With r2SCAN+SOC, we obtain for TiWSi₂ (P2₁/m) a formation energy of -0.4 eV/atom.
Calculations on AuInI4 (I-4) with PBEsol yield a formation energy of -0.5 eV/atom.
With RPA@r2SCAN, we obtain for TiGe (P6₃/mmc) a formation energy of -0.5 eV/atom.
With MS2, we obtain for SnGeSi6 (Amm2) (remark: doubtful: it includes the strain energy of another functional's geometry) a formation energy of 0.1 eV/atom.
With HSE06, we obtain for Ca2MnO3 (Immm) a formation energy of -2.6 eV/atom.
Calculations on Nb₂TaAs₅ (Cmc2₁) with PBEsol yield a formation energy of -0.2 eV/atom.
Calculations on PbRu₂Cr (R3̄m) with PBEsol yield a formation energy of 0.4 eV/atom.
Calculations on InLa₂MgN (P4/mmm) with PBEsol yield a formation energy of -0.8 eV/atom.
Calculations on Lu2N (I41/amd) with PBEsol yield a formation energy of -1.2 eV/atom.
Calculations on LaLuTa2O8 (C2) with r2SCAN+rVV10 yield a formation energy of -3.5 eV/atom.
With PET-MAD-S 1.6 (machine-learned potential), we obtain for IrBiSe (P213) a formation energy of -0.3 eV/atom.
Calculations on SiPtO₄ (Cmmm) with r2SCAN yield a formation energy of -1.7 eV/atom.
With SG4, we obtain for Pt₂Ta₅Ti (P4̄m2) a formation energy of -0.5 eV/atom.
Calculations on In₆TeS₁₂ (R3̄) with HSE06 (remark: doubtful: it relaxed to a cell whose proportions differ from the given one's by over 8%) yield a formation energy of -0.4 eV/atom.
With BEEF-vdW, we obtain for Zr₂BaNaO₆ (P4/mmm) a formation energy of -2.9 eV/atom.
With PET-OMat-S (machine-learned potential), we obtain for Nb2Co (I4/mmm) a formation energy of 0.0 eV/atom.
Calculations on GaBaCsCl₆ (P312) with MS-B86bl yield a formation energy of -1.7 eV/atom.
Calculations on Zn₂AuGe (P6₃/mmc) with r2SCAN yield a formation energy of 0.2 eV/atom.
Calculations on SrCa3Ge2O8 (Pm) with MACE-MPA-0 (machine-learned potential) yield a formation energy of -2.5 eV/atom.
With r2SCAN, we obtain for Hg₂Pb₃S₃Te₂ (R3m) a formation energy of -0.4 eV/atom.
Calculations on SnCoSi (P2₁/m) with HSE06 (remark: doubtful: it includes the strain energy of another functional's geometry) yield a formation energy of 0.0 eV/atom.
With PET-OMAD-S (machine-learned potential), we obtain for TiY3N4 (Pm) a formation energy of -1.7 eV/atom.
Calculations on AlNbO₄ (aluminium niobate) (Pnc2) with r2SCAN+D3(BJ)-ATM yield a formation energy of -3.1 eV/atom.
With r2SCAN+D3(BJ), we obtain for Pt₂NbS₃Se₃ (Cm) a formation energy of -0.6 eV/atom.